Simulation summary

formula & symmetry & system & method & remark & ΔE_rxn per atom removed (overall reaction) [eV] \\
\hline
FeF3(01-12) (5-fold-coordinated site) & - & reaction Fe* + 3 F* + SiBr4(g) → Fe vacancy + FeF2Br(g) + SiFBr3(g) at a top Fe atom (originally bonded to 5 F), 1.33 nm^2 surface supercell & r2SCAN+rVV10 & this method missed its lab check on which materials etch & 3.92 \\
NiF2 (110) surface & - & reaction Ni* + 2 F* + Ga(NMe2)3(g) → Ni vacancy + NiF(NMe2)(g) + GaF(NMe2)2(g) at a top Ni atom (originally bonded to 5 F), 1.20 nm^2 surface supercell & HSE06-D3(BJ)//r2SCAN+rVV10 & r2SCAN+rVV10 missed its lab check on which materials etch & 4.71 \\
bulk crystalline ScF3 & Pm-3m & etch reaction ScF3(s) + 2 H2O(g) → ScF(OH)2(g) + 2 HF(g) & r2SCAN+rVV10 & - & 5.00 \\
fluorinated rutile SnO2 (110) facet with 9.3 × 10¹⁴ F atoms/cm² & - & reaction Sn* + 4 F* + 2 Hdmae(g) → Sn vacancy + SnF2(dmae)2(g) + 2 HF(g) (dmae = 2-dimethylaminoethoxide) at a top Sn atom (originally bonded to 5 O and 1 F), 1.29 nm^2 surface supercell & RPBE//r2SCAN+rVV10 & r2SCAN+rVV10 missed its lab check on which materials etch; sensitive to the slab's thickness & 2.47 \\